Calculated properties

compound  symmetry  system  method  remark  intrinsic resistivity at 300 K [micro-ohm cm]
ordered InTe$_{0.5}$Se$_{0.5}$  P4mm  -  DFT (PBEsol)  -  34.0
ZnZr$_{3}$  Cmcm  in the MgZr$_{3}$ lattice  DFT (PBEsol)  doubtful  192.5
Mg$_{4}$AuAl  I422  -  DFT (PBEsol)  -  9.7
Ti$_{4}$WRu  P4/mmm  -  DFT (PBEsol)  -  58.2
Ni5GeSi  P4/mmm  -  DFT (PBEsol)  -  15.5
RbSrMg4  F-43m  -  DFT (r2SCAN)  -  29.9
ScPt$_{2}$Sn  P6$_{3}$/mmc  -  DFT (r2SCAN)  -  18.7
HfTiIr$_{2}$Au$_{2}$Ga$_{2}$  P$\bar{4}$m2  -  DFT (PBEsol)  -  123.2
TiAgZnGa  P4mm  -  DFT (r2SCAN)  -  18.1
BePd$_{2}$  I4/mmm  -  DFT (PBEsol)  -  3.6
PtCuZn$_{4}$  C2/m  -  DFT (r2SCAN)  -  9.3
half-Heusler MgCuSb  -  -  DFT (PBEsol)  -  18.5